DFT results

[r²SCAN] TaNb5N6 (R32, no. 155): atomic volume = 10.8 Å3/atom